Within HSE06 on r2SCAN+rVV10 geometries, 2H-stacked MoS2 (P63/mmc) in which titanium substitutes for 4.17% of the molybdenum atoms (impurity density 7.7×10²⁰ cm⁻³) (bulk layered compound, periodic impurities in the neutral charge state, lattice vectors from r2SCAN+rVV10 before doping, SOC off) (remark: not checked against measurements) is found to have a shift of the conduction band edge on doping (aligned at the host's cores) of 0.058 eV, a spectral weight kept by the conduction band edge of 96 % and a share of the conduction band edge on Ti of 0.5 %.
a free-standing (011) slab of polar orthorhombic (Pca21) ZrO2 with 8 cation layers (polar axis along c, 5 H2O adsorbed on each surface per 38 Å² cell) was studied in PBEsol on r2SCAN+rVV10 geometries (remark: the same calculation in r2SCAN+rVV10 missed its lab check; includes the effect of the field from its faces' net charge; the bare film is only metastable), where its energy change from the bare film (per H2O taken up, negative if favorable) equals -1.101 eV.
the reaction SiH3OC(CH3)(CHC(CH3)(O))* → SiH2OC(CH3)(CHC(CH3)(O))* + H* on Ni/Si-terminated NiSi(010) (axes b < a < c) was studied in r2SCAN+rVV10//rev-vdW-DF2 (remark: the same calculation in rev-vdW-DF2 missed its lab check; a lower, chelated state may have been missed; the barrier may be too low, as DFT didn't follow the whole path), where its activation barrier from the adsorbed reactant equals 0.19 eV.
SiH3N(CH3)2(ads) → N(CH3)2(ads) + SiH3(ads) on Si-terminated WSi2(112) (tetragonal phase) precovered with 18.5×10¹⁴ W atoms/cm² (supercell area of 1.24 nm²) was studied in optB88-vdW//rev-vdW-DF2 (remark: the same calculation in rev-vdW-DF2 missed its lab check on clean surfaces' barriers; the barrier may be too high, as the path starts above the reactants' lowest state; the layer is metastable; it binds differently on the clean surface; further bonds break past the saddle), where its energy of the transition state less that on the clean surface, both relative to the gas equals -2.02 eV.
Within r2SCAN ΔSCF, an O atom (of a hydroxyl; neighbours In at 2.08 Å (which has 3 O), In at 2.21 Å (6 O), In at 2.43 Å (5 O); H at 1.017 Å; 1.02 Å from the defect) at interstitial H (charge -1; as a hydroxyl; nearest metals In at 2.6 Å, In at 2.6 Å, In at 2.7 Å, In at 2.8 Å and In at 3.1 Å) in a-In–Ga–Zn–O with cation ratio In:Ga:Zn = 10:1:1 (remark: a learned potential made the glass; it may ionize in a larger cell; metals trap two of the electrons, and in HSE06 such forms are almost never as stable as charge +1; without the cell's charged background, about 0.2 eV higher per unit of positive charge) is found to have a core-level O 1s binding-energy shift (relative to its element's mean in the defect-free film) of 1.20 eV.
Within r2SCAN+rVV10, layered hexagonal (held flat) GaN with In on 16.7% of the cation sites (clamped to the wurtzite phase's (0001) plane at -2% biaxial strain, one quasi-random Ga40In8N48 cell) is found to have a mean Bader charge of Ga of 1.65 e, a mean Bader charge of In of 1.63 e and a mean Bader charge of N of -1.65 e.
Mn on Ti's site in anatase TiO2 (I41/amd) (net spin 3 μB at charge 0 and 4 μB at charge -1) was studied in r2SCAN + one-dimensional multiphonon theory with HSE06 coupling (remark: the host also self-traps holes; other routes probably dominate; such values missed their lab check badly, and real capture can be far faster), where its direct multiphonon capture cross-section at 300 K (hole capture at charge -1) equals 2.9e-20 cm².
Within RPBE-D3(0) on r2SCAN+rVV10 geometries, one F atom on free-standing graphene with a six-atom hole (one ring) whose 6 rim atoms are replaced by O (remark: barely checked against measurements) is found to have a binding energy (at its deepest site, against the free atom, positive if bound) of 2.27 eV, an energy relative to ½ F2 (at its deepest site) of -1.30 eV and an energy relative to an adatom on the pristine sheet (at its deepest site) of -0.74 eV.
Within HISS, an N vacancy with added 2 H near the interface of pseudomorphic Al0.25Ga0.75N on GaN(0001) (1.0 Å into the Al0.25Ga0.75N from interface 1, the Ga face, (0001), of GaN against Al0.25Ga0.75N) (remark: one site in one model; a metastable level in HSE06; the same calculation in HSE06 missed its lab check) is found to have a transition level above valence band of GaN (+3/+2) of 2.75 eV, a transition level above valence band of GaN (+2/+1) of 0.01 eV, a transition level above valence band of GaN (+1/0) of 3.93 eV and a transition level above valence band of GaN (0/-1) of 3.76 eV.
Within r2SCAN+rVV10, the reaction Zn-O + H2 → Zn-H + H-O of one molecule with one Zn-O bond in Zn2SiO4 (amorphous) (for one 1.94 Å Zn–O linkage taken as typical, its attacked Zn having 4 bonds to O and its outgoing O having 1 to Si and 2 to Zn, at 101° and 134° to the linkage) (remark: barely checked against measurements; a learned potential made the glass; other bonds change too; probably about 0.2 eV too low, to judge by coupled cluster on molecules; the search is unsure in glasses with a metal; reducing the cations instead may be far more favourable) is found to have a transition-state energy (relative to the free gas and the empty glass) of 1.75 eV and an activation barrier (from the molecule's lowest state beside the bond) of 1.35 eV.
HCHO adsorbed on CH2CHCH2-precovered Mo(110) with 2.7 CH2CHCH2 per nm² (supercell area of 1.12 nm²) was studied in rev-vdW-DF2, where its net Bader charge on the adsorbate equals -1.02 e, its work function change on adsorption equals -0.07 eV and its highest harmonic wavenumber of the adsorbate equals 2929 cm-1.
Within optB88-vdW//rev-vdW-DF2, the elementary step SiHCl3* → SiCl3* + H* on Mo3Si(110) (Si termination) with N(CH3)2 pre-adsorbed at 3.7 per nm² (supercell area of 1.35 nm²) (remark: the same calculation in rev-vdW-DF2 missed its lab check on clean surfaces' barriers; the layer rearranges into a higher form than its reference, and a lower one may exist; the search may have missed a lower arrangement of the layer; any barrier to entering the layer is left out) is found to have an energy of the transition state relative to the gas-phase reactant of 0.06 eV.
B diffusion along the Σ5 (001) twist grain boundary in bcc W was studied in r²SCAN (remark: this method missed its lab check), where its energy of the substitutional B above the most stable state of B there equals 1.79 eV and its energy of the interstitial B above the most stable state of B there equals 0.00 eV.
An O atom (bonded to 3 Ga; 2.23 Å from the defect) at an O vacancy with one H 2.3 Å away (charge -1; as H on metal; the missing O was bonded to 3 Ga; the metals nearest to the vacant site are Ga at 1.0 Å, Ga at 1.7 Å, Ga at 3.0 Å, Ga at 3.5 Å and Ga at 3.6 Å) in a-Ga2O3 was studied in r²SCAN (remark: not checked against measurements; a learned potential made the glass; metals trap two of the electrons; includes a lasting rearrangement of the glass; without the cell's charged background, about 0.2 eV higher per unit of positive charge; with the core hole its sign may differ), where its initial-state O 1s binding-energy shift (relative to its element's mean in the defect-free film) equals -1.02 eV and its initial-state O 1s binding-energy shift (relative to the same atom without the defect) equals -0.94 eV.
Within GGA-PBEsol, the band of the wag of NH2 bonded to Si (the higher in wavenumber of 2 such; one mode per cell) at the reacting site after the step N-H* + MoO2Cl2 → N-MoO2Cl* + HCl on Si(100)-(2×1) with coadsorbed NH2 and H (one pair per dimer, all NH2 along one edge of the dimer row) (1.2 nm² surface cell) (remark: not checked against measurements; the product may have lower forms) is found to have an infrared intensity (per cell, field normal to the surface) of 23 km/mol.
Within r²SCAN, a vacant Sc site (VSc) in cubic scandium oxide (Ia-3, #206) (Sc site, CN = 6 (O), d_avg = 2.12 Å, M = 0 μB (q = +1), 1 μB (q = 0)) (remark: the spin is unsure; may be a broken-symmetry spin state; from an extrapolated curve; such values missed their lab check) is found to have a relaxation energy (charge +1, from the geometry of charge 0) of 0.55 eV and a Huang Rhys factor (charge +1, from the geometry of charge 0) of 11.
Within HSE, Ir on C's site in C (Fd-3m) (charge 0, spin 1/2, about C3v symmetry, nucleus: Ir with 12 C at 1.84 to 2.58 Å, part of the defect and with the most spin) (remark: transition-metal guests' couplings missed their lab check; much of the isotropic part may be the PAW potential's error; the PAW potential made test molecules' isotropic parts too large; the orbital term is left out, and may be large; the isotropic part lacks core polarization; in a test radical the isotropic part was over 25% off the all-electron value) is found to have a principal ¹⁹³Ir hyperfine value (smallest in size) of -50.0 MHz, a principal ¹⁹³Ir hyperfine value (middle in size) of -50.0 MHz and a principal ¹⁹³Ir hyperfine value (largest in size) of 109 MHz.
Within r2SCAN+rVV10, a bilayer of α-In2Se3-type Ga2Te3 (fourfold side up) on α-In2Se3-type Ga2Te3 (fourfold side down) in AbBcA AbCcA stacking (sites lettered from the bottom, anions in capitals) (remark: not checked against measurements; a layer's own planes slip at some shifts, so it may keep its form only by symmetry) is found to have an energy relative to AbBcA BcAaB stacking of 109.41 meV per unit cell and an interlayer spacing between the facing atomic planes of 4.200 Å.
Within DD-RSH-CAM, substitutional Ti on the Zn site (TiZn) in MgZn7Se8 (F-43m, #216) (atomically ordered alloy, substitution at the 4b Wyckoff site, 4 neighbouring Se atoms, average site–Se distance 2.47 Å) is found to have a distance from the Ti atom to its nearest neighbour, Se (charge +2) of 2.40 Å, a displacement of the Ti atom from the lattice site (charge +2) of 0.02 Å, a distance from the Ti atom to its nearest neighbour, Se (charge +1) of 2.49 Å, a displacement of the Ti atom from the lattice site (charge +1) of 0.03 Å, a distance from the Ti atom to its nearest neighbour, Se (charge 0) of 2.58 Å and a displacement of the Ti atom from the lattice site (charge 0) of 0.01 Å.
A defect pair of substitutional S on the As site and an As antisite on the Ga site (SAs–AsGa) in ZB gallium arsenide (charge +1, atom: As with 3 As at 2.48 to 2.49 Å and 1 S at 3.05 Å, part of the defect) was studied in PBEsol ΔSCF on r2SCAN geometries (remark: such values missed their lab check; one k-point can split like atoms by about 0.3 eV; less sure, as charge may have moved towards the hole), where its core-level As 3d binding-energy shift (relative to the perfect crystal) equals 1.01 eV.
A defect pair of the F self-interstitial and a vacant Ca site (F_i–Va_Ca) in fluorite calcium fluoride (C3v-symmetric defect, net charge -1) was studied in HSE06 at r2SCAN's lattice (remark: the structure may be metastable in r2SCAN), where its bond length F-F (at the defect) equals 1.377 Å.
a bilayer of GaSe-type GaInS2 (S-Ga-In-S from the bottom) sliding from AbbA BaaB to AbbA CbbC stacking (stacking notation starts at the bottom, capitals mark anions) was studied in r2SCAN+rVV10 (remark: not checked against measurements), where its magnitude of the electrostatic potential step across a lone GaSe-type GaInS2 layer on this lattice equals 0.405 V, its change in the electrostatic potential step (vacuum above minus below) equals -3.8 mV, its switchable 2D polarization (half the magnitude of the change in the vertical dipole per area) equals 0.017 pC/m, its interlayer binding energy (in AbbA BaaB stacking) equals 15.20 meV/Å², its sliding barrier (out of AbbA BaaB stacking) equals 16.82 meV per unit cell and its sliding barrier per area (out of AbbA BaaB stacking) equals 1.411 meV/Å².
Within rev-vdW-DF2, the reaction SiHN(C(CH3)(NCH(CH3)2))(CH(CH3)2)* → iPr-amd* + SiH* on Co/Si-terminated CoSi2(110) (iPr-amd: N,N'-diisopropylacetamidinate) (remark: not checked against measurements) is found to have a reaction energy (each species adsorbed separately) of -0.59 eV.
Within RPBE ΔSCF on r2SCAN+rVV10 geometries, an O atom (in Cl2MoO; bonded to Mo, and to Si and Ti of the surface) of reacted MoOCl4 (split into Cl2Mo (on Si and Ti), O (on Si and Ti) and 2 × Cl (on Ti)) on pristine C54 TiSi2(001) (0.64 nm⁻² coverage) (remark: its lab check passed, but had no case like this; the thin slab distorts; the surface is metastable, as it has a lower form; other products may be lower) is found to have a core-level O 1s binding energy (from the Fermi level, calibrated to one measured line) of 530.23 eV.